Computed values

OFR2 gives neutral V_Ta in monoclinic Ta₂ReS₅Se (space group Cm) (36-atom simulation cell) a density of states N(E) averaged over approximately E$_{F}$ ± 0.4 eV of 0.461 states/eV per atom. HSE gives Al substituting for Si (next to 3 Ge, 3 Mo, 2 Si and 2 Ta) in TaMo3Ge4Si4 (space group Pm) (1 in 8) a density of states N(E) averaged over approximately E$_{F}$ ± 0.4 eV of 0.209 states/eV per atom. HSE predicts that the Ti$_\text{Ta}$ defect (6-fold site) in hexagonal Ta$_{3}$ZnC$_{2}$ (space group No. 194) (substitution level 1/24) has a density of states N(E) averaged over approximately E$_{F}$ ± 0.4 eV of 0.298 states/eV per atom. MN15-L gives the Ga$_\text{Ir}$ defect in hexagonal IrAl$_{3}$ (space group No. 194) (12.5% Ga doping) (remark: doubtful) a density of states N(E) averaged over approximately E$_{F}$ ± 0.4 eV of 0.268 states/eV per atom.